compound	case	theory	remark	result
the gas-phase reaction SEt2 → SEt + Et	-	CCSD(T)//PBE0-D3(BJ)	not checked against measurements	bond dissociation enthalpy at 298 K 300.2 kJ/mol
Cl⁻ production by DEA to gas-phase La(SiH3)Cl2 with La(SiH3)Cl as the neutral fragment	-	r²SCAN-D4//ωB97X-D3(BJ)	not checked against measurements	thermochemical threshold energy at 0 K 1.69 eV
NHBr⁺ → Br⁺ + NH in the gas phase	-	ωB97M-V//ωB97X-D3(BJ)	not checked against measurements; a ground state's spin is unsure	dissociation energy at 0 K 3.64 eV
gas-phase dissociative electron attachment e⁻ + AlMe3(NHMe2) → AlMe2(NHMe2)⁻ + CH3	-	ωB97M-V//ωB97X-D3(BJ)	not checked against measurements	thermochemical threshold energy at 0 K 3.53 eV
hydroxylated α-Al2O3(0001) (15.3 bridging OH/nm²)	C atom (in C10H14IrO4; bonded to O and 2 C; C-O 1.28 Å, C-C 1.40 to 1.50 Å; one of 2 alike) of the adsorbed product of the step O-H* + Ir(acac)3 → O-Ir(acac)2* + Hacac, θ = 0.73 nm⁻²	HSE06 ΔSCF on r²SCAN+rVV10 geometries	its lab check passed, but had no case like this; the product may have lower forms; less sure, as electrons probably drifted into a level that the hole pulls down	core-level C 1s binding energy (from the vacuum level of the adsorbate-free surface, calibrated to one measured line) 291.20 eV
Mo	Ag_Mo	RPBE	the same calculation in PBEsol missed its lab check	isotropic principal value of the elastic dipole (positive if it expands the crystal) 2.7 eV
HN(CH3)2 on the mixed aluminum/cobalt-terminated CoAl (110) surface	-	detailed balance with unit sticking on r²SCAN+rVV10//rev-vdW-DF2	the same calculation in rev-vdW-DF2 missed its lab check on binding energies; the slab's lower magnetic state isn't used	log10 of the desorption rate constant in s⁻¹ (200 °C) 4.6; log10 of the desorption rate constant in s⁻¹ (300 °C) 6.7; log10 of the desorption rate constant in s⁻¹ (400 °C) 8.2
α-cristobalite SiO2(101) surface with a coverage of 4.9 F/nm²	etch step (*O)SiF3 + FNO(g) → *ONO + SiF4(g) (FNO breaking the last Si-O back bond; once the site has reacted with 2 HF), 1.63 nm² supercell	transition-state theory on HSE06-D3(BJ)//r²SCAN+rVV10	r2SCAN+rVV10 missed its lab check on barriers; a lower path may exist	log10 of the rate of crossing the barrier in s⁻¹ (from the gas at 1 Torr, per free site, 25 °C) -7.4; log10 of the rate of crossing the barrier in s⁻¹ (from the gas at 1 Torr, per free site, 250 °C) -4.1; log10 of the rate of crossing the barrier in s⁻¹ (from the gas at 1 Torr, per free site, 600 °C) -2.2; log10 of the rate constant of crossing the barrier in s⁻¹ (from the adsorbed state, 25 °C) -2.5; log10 of the rate constant of crossing the barrier in s⁻¹ (from the adsorbed state, 250 °C) 3.2; log10 of the rate constant of crossing the barrier in s⁻¹ (from the adsorbed state, 600 °C) 6.3